Calculated properties

## RuV2, (0001) thin film, around 13 Å thick, {111} surface in the parent cubic setting
HISS results
WF: 4.11 eV

## InZn4Ag3La2 (space group P-4m2, #115), neutral In_Ag defect (5-fold site), 30-atom host supercell, chemical potentials taken from the elemental phases
r²SCAN results
ΔEf: -0.49 eV

## Cu2YLaSi2 (11-20) surface (space group P-3m1, #164), 8.3 Å thick film
r²SCAN results
remark: doubtful: the cells may differ in a second way, such as a distortion that only some of them made, so their differences needn't come from the stated change
density of states within about 0.2 eV of the Fermi energy: 0.340 states/eV per atom

## chalcopyrite zinc tin arsenide (space group I-42d, #122), Se_As defect, 1 out of 16
r²SCAN results
ΔE_sub: 0.20 eV

## WTl2Br6 (space group I4/m, #87)
r²SCAN results
a-axis lattice constant: 7.191 angstrom
cell parameter along the c axis: 10.75 angstrom
D_calc: 6.404 g/cm^3
average nearest-neighbor distance: 2.724 angstrom
minimum atomic pair distance r_min: 2.515 angstrom

## B1 uranium antimonide
rMS-RPBEl results
magnetic moment per atom: 1.33 μ_B/atom

## NiPt7Si8 (space group Pm, #6), Ga_Pt defect (site 7 of 7), 1 out of 14
PET-OMat-S (machine-learned potential) results
ΔE_sub: 2.52 eV

## Al4Ru5W (110) surface (space group P4/mmm, #123), 8.4 Å thick film
r2SCAN+SOC results
WF: 4.82 eV

## Cs5Br3I2 (space group C2/m), neutral I interstitial, 30-atom cell
PBEsol results
net spin magnetization integrated over the cell: 1 Bohr magnetons
maximum spin magnetic moment on a single atom: 0.417 Bohr magnetons

## Zr2TaSi2 (space group P4/mbm)
SevenNet-l3i5 (machine-learned potential) results
heat of formation: -0.81 eV/atom

## GaMg2Ge (010) surface (space group P21/m, #11), 6.0 Å thick film
LDA results
remark: doubtful: it includes the strain energy of another functional's geometry
surface energy per unit area: 0.89 J m⁻²

## RbCaF3 (space group P4/mbm)
GW (G₀W₀@PBEsol) results
calculated bandgap energy: 9.95 eV
experiment: RbCaF3 (perovskite, Pm-3m): band gap = 10.8 eV (impurity luminescence excitation spectrum)

## NbTi4N4 (100) surface (space group I4/m, #87), 6.7 Å thick film
HSE03 results
calculated bandgap energy: 0.00 eV

## Ca4Zn3Sn (space group R-3m), (10-10) surface, 7.5 Å film
r2SCAN+SOC results
WF: 3.01 eV

## Ni3Mg (space group P-4m2, #115), neutral Mg_Ni defect (16-fold site), supercell of 24 atoms, under magnesium-rich conditions
HSE06 results
remark: doubtful: it includes the strain energy of another functional's geometry
ΔEf: -1.37 eV

## CuNiBa6 (11-20) surface (space group P-31c, #163), 7.6 Å thick film
r2SCAN+rVV10 results
WF: 2.34 eV

## Mo4SSe5Te2 (space group P1), neutral S-on-Mo antisite (site 1 of 4), 24-atom cell, from the pure elements
rVV10 results
remark: doubtful: it relaxed to a cell whose proportions differ from the given one's by over 8%
ΔEf: 4.13 eV

## Cr3Mo4 (100) surface (space group I4/mmm, #139), 7.5 Å thick film
LDA results
remark: doubtful: it includes the strain energy of another functional's geometry
surface energy per unit area: 3.60 J m⁻²

## Cu4RhCa (space group F-43m, #216), Ni_Cu defect, 1 out of 16
LDA results
density of states within about 0.4 eV of the Fermi energy: 0.470 states/eV per atom

## Fe3RhPd2 (space group Cmmm)
MS1 results
magnetic moment per atom: 1.76 μ_B/atom

## Al3In2P2As3 (100) surface (space group C2, #5), 9.1 Å thick film
HISS results
IP: 5.16 eV

## ReNb2TaS8 (space group Imm2, #44), P_S defect (site 3 of 4), 1 out of 16
r²SCAN results
density of states within about 0.4 eV of the Fermi energy: 0.373 states/eV per atom

## germanium carbide (GeC) (space group P2/m, #10), neutral V_Ge defect (site 2 of 2), supercell of 32 atoms, under germanium-rich conditions
SOGGA results
remark: doubtful: it includes the strain energy of another functional's geometry
ΔEf: 3.22 eV

## CsRbAu2O2 (space group Immm)
HSE06 results
average distance between Cs and its 4 nearest neighbours: 3.045 angstrom

## AlCrLa3S7 (space group P63, #173)
PBEsol results
remark: doubtful: the moment doesn't fit the electron count, so bands are partly filled on this k-mesh
maximum spin magnetic moment on a single atom: 3.113 Bohr magnetons

## β-HgS (space group F-43m), Rh substituting for Hg, 1 in 16
r²SCAN results
ΔE_sub: 0.79 eV

## InNiSb (space group F-43m), (110) surface, 8.7 Å film
r²SCAN results
average nearest-neighbor distance: 2.613 angstrom
film thickness t from the outermost nuclear positions: 6.893 angstrom
minimum atomic pair distance r_min: 2.529 angstrom

## Cs2SnHg2Te4 (space group C2/m), (100) surface, 8.1 Å film
HISS+SOC results
E_vac − E_CBM: 3.01 eV

## Mn3MoTi2 (110) surface (space group P4/mmm, #123), 4.2 Å thick film
r²SCAN results
remark: doubtful
magnetic moment per atom: 0.85 μ_B/atom

## MoWS2Se2, two-dimensional crystal
N12 results
calculated width of the largest electronic gap close to EF: 1.513 eV
calculated E_LUMO − E_HOMO: 1.513 eV

## Sn4AuPd (space group P4/mmm, #123), Cd_Sn defect, dopant: Cd, 6.25%
PBEsol results
density of states within about 0.4 eV of the Fermi energy: 0.410 states/eV per atom

## AuNiBaP (101) surface (space group P4/nmm, #129), 3.7 Å thick film
GAM results
E_vac − E_CBM: 3.96 eV